When ordered ScZr₀.₅Ti₀.₅P₂ (P2/m) is calculated with r²SCAN, the L* value is 69, the a* coordinate in CIELAB color space is -2, the color parameter b* is 0.00 and the C*$_{ab}$ is 2.